| Compound | Symmetry | Case | Theory | Result |
|---|---|---|---|---|
| RbCdSbBr6 | P312 | - | PBEsol | ΔH_f -1.10 eV atom⁻¹ |
| ordered InAs0.5Sb0.5 | P4/nmm | nitrogen-for-arsenic substitution (N_As), 1 in every 8 substituted | PBEsol | substitution energy 1.87 eV |